DFT results

formula & symmetry & method & birefringence at 230 nm & refractive index at 230 nm & theoretical height of the onset of absorption above the band gap [eV] & expt. \\
\hline
As2 Ca1 O6 & P$\bar{3}$1m, #162 & an independent-particle absorption spectrum (r2SCAN, shifted to G0W0's gap) & 0.073 & 1.90 & 0.32 & refractive index = 1.635 (at 589 nm, greatest principal value) \\
CaAl2Se4 & Cccm & an independent-particle absorption spectrum (r2SCAN, shifted to G0W0's gap) & 0.382 & 3.59 & 0.24 & - \\
Ba2ZrSnO6 & Fm-3m & an independent-particle absorption spectrum (r2SCAN, shifted to G0W0's gap) & 0.000 & 2.22 & 0.45 & - \\
Al2 Se4 Sr1 & I422, #97 & an independent-particle absorption spectrum (r2SCAN, shifted to G0W0's gap) & 0.365 & 3.34 & 0.21 & - \\
Al4 Ca1 Se8 Sr1 & P422, #89 & an independent-particle absorption spectrum (r2SCAN, shifted to G0W0's gap) & 0.324 & 3.35 & 0.20 & - \\
Cl6 Mg1 Ti1 & R$\bar{3}$, #148 & an independent-particle absorption spectrum (r2SCAN+rVV10, shifted to G0W0's gap) & 0.015 & 1.41 & 0.10 & - \\